CoTh$_2$Br$_2$ [C2/m, #12]
functional: r2SCAN+rVV10
atomic volume: 28.5 A^3/atom

Rb$_4$OBrCl [Cmcm, #63]
functional: r2SCAN+rVV10
atomic volume: 34.4 A^3/atom